DFT results

Task: estimate the PBE0-D3(BJ)//ωB97X-D3(BJ) result for the dissociative attachment process e + CuHF → F⁻ + CuH in the gas phase (remark: not checked against measurements).
Answer: thermochemical threshold energy at 0 K 0.10 eV

Task: estimate the scalar-relativistic r²SCAN result for a single gas-phase pair of neutral W and Hg atoms (lowest electronic state found, the interaction energy over the bare nuclei's repulsion) (remark: not checked against measurements).
Answer: screening function (0.45 Å apart) 0.0411, screening function (0.5 Å apart) 0.0319, screening function (0.6 Å apart) 0.0196, screening function (0.7 Å apart) 0.0127, screening function (0.8 Å apart) 0.00837 and screening function (0.9 Å apart) 0.00563

Q: What does HSE06 hybrid DFT give for C_Si–F_i in silicon (in its lowest form at each charge)?
A: The change in formation energy at a hydrostatic volume change of -1.5% (charge +1, Fermi level at the valence band top) is -115 meV, the change in formation energy at a hydrostatic volume change of +1.5% (charge +1, Fermi level at the valence band top) is 110 meV, the change in formation energy at -2% biaxial strain in the (001) plane in the most favourable orientation (charge +1, Fermi level at the valence band top) is -125 meV, the change in formation energy at +2% biaxial strain in the (001) plane in the most favourable orientation (charge +1, Fermi level at the valence band top) is 309 meV, the change in formation energy at -1% strain under uniaxial stress along [110] in the most favourable orientation (charge +1, Fermi level at the valence band top) is -18 meV and the change in formation energy at +1% strain under uniaxial stress along [110] in the most favourable orientation (charge +1, Fermi level at the valence band top) is 29 meV.

Q: What does transition-state theory on ωB97M-V//r²SCAN+rVV10 give for the reaction O-H* + SiCl4 → O-SiCl3* + HCl on amorphous SiO2 with 4.1 OH per nm² (1.45 nm² cell, gas at 10 Pa) (remark: r2SCAN+rVV10 missed its lab check on sticking probabilities; one patch of a glass that a learned potential made; the adsorbed and transition states count from slightly different forms of the surface; the slab has a lower form)?
A: The log10 of the net rate per site in s⁻¹, ignoring competing reactions (150 °C) is -7.5, the log10 of the net rate per site in s⁻¹, ignoring competing reactions (250 °C) is -6.2, the log10 of the net rate per site in s⁻¹, ignoring competing reactions (350 °C) is -5.3 and the log10 of the net rate per site in s⁻¹, ignoring competing reactions (450 °C) is -4.6.

Q: What does CCSD(T)//ωB97X-D3(BJ) give for the gas-phase ion-pair formation e⁻ + PHMe → PH⁻ + CH3⁺ + e⁻ (remark: not checked against measurements)?
A: The thermochemical threshold energy at 0 K is 11.63 eV.

Q: What does B2GP-PLYP-D3(BJ)//ωB97X-D3(BJ) give for the gas-phase dissociative ionization e⁻ + SnMe(vinyl) → SnMe⁺ + C2H3 + 2 e⁻ (remark: not checked against measurements)?
A: The thermochemical threshold energy at 0 K is 9.54 eV.

Q: What does r²SCAN+rVV10 give for a C atom (in C6H15O3Si; bonded to 3 H and C; one of 3 alike) of reacted Si(OEt)4 (split into C6H15O3Si (on O and Zn) and C2H5O (on Zn)) on InGaZnO4 (amorphous, bare surface) (coverage 0.86 per nm²) (remark: one small patch, and a learned potential made the glass; other products may be lower)?
A: The bond length C-H is 1.09 Å, the bond length C-C is 1.51 Å and the height above the adsorbate-free surface's top heavy atom is 0.8 Å.

Task: estimate the optB88-vdW//rev-vdW-DF2 result for the reaction 3 Rh(CH2CHCH2)3(g) + 2 Si2H6(g) → Rh3Si4(s) + 9 CH3CHCH2(g) + 3/2 H2(g) (remark: this method missed its lab check, putting depositions too far uphill).
Answer: electronic reaction energy -11.17 eV, reaction free energy with each gas at 1 bar (200 °C) -15.06 eV, reaction free energy with each gas at 1 bar (300 °C) -15.95 eV and reaction free energy with each gas at 1 bar (400 °C) -16.83 eV

Task: estimate the ωB97X-D3(BJ) result for gaseous V(iPr)Cl3⁺ (triplet, rearranged, cation of: trichloro(isopropyl)vanadium).
Answer: Hirshfeld charge on the V atom 0.45 e, least positive Hirshfeld charge on one Cl atom -0.07 e, most positive Hirshfeld charge on one Cl atom 0.18 e, Hirshfeld spin population on the V atom 1.85, lowest Hirshfeld spin population on one Cl atom 0.01 and highest Hirshfeld spin population on one Cl atom 0.04

Task: estimate the PBEsol on rescaled r²SCAN geometries (VASP) result for C on Si's site at the intrinsic stacking fault on (111) in SiC (F-43m) (charge 0, relative to its site in the bulk) (remark: not checked against measurements).
Answer: site energy (0.3 Å from the fault's middle towards the cation face, in hexagonal stacking) 0.013 eV, site energy (2.2 Å from the fault's middle towards the anion face, in hexagonal stacking) 0.046 eV and site energy (2.8 Å from the fault's middle towards the cation face, in cubic stacking) -0.020 eV

Task: estimate the r2SCAN meta-GGA result for a suspended (110)-oriented film, 1.82 nm in thickness, of nickel monoaluminide (Pm-3m) (9 atomic layers, with 8.6 F atoms/nm² adsorbed in an ordered layer on the top face, 300 K, current along [001], by projection on atomic spheres).
Answer: share of the ballistic conductance (layer 6 from the top, Al/Ni) 10.6 %, share of the ballistic conductance (layer 7 from the top, Al/Ni) 11.6 %, share of the ballistic conductance (layer 8 from the top, Al/Ni) 11.3 % and share of the ballistic conductance (layer 9 from the top, Al/Ni) 13.0 %

Q: What does r²SCAN with half a core hole give for an O atom (neighbours Ga at 1.93 Å (which has 4 O), Ga at 2.02 Å (4 O), Zn at 2.07 Å (5 O), In at 2.30 Å (5 O); 2.9 Å from the defect) at an O vacancy (charge +2; the missing O was bonded to 2 Ga and 1 Zn; nearest metals Zn at 2.2 Å, Ga at 2.3 Å, Ga at 2.6 Å, Zn at 3.3 Å and Zn at 3.5 Å) in non-crystalline In–Ga–Zn oxide with [In]:[Ga]:[Zn] = 1:2:1 (1 eV broadening, energy scale calibrated to ZnO's measured peak) (remark: not checked against measurements; a learned potential made the glass)?
A: The peak cross-section of the O K-edge absorption (1st of 3 peaks) is 1.13 Mb, the peak cross-section of the O K-edge absorption (2nd of 3 peaks) is 0.97 Mb and the peak cross-section of the O K-edge absorption (3rd of 3 peaks) is 0.89 Mb.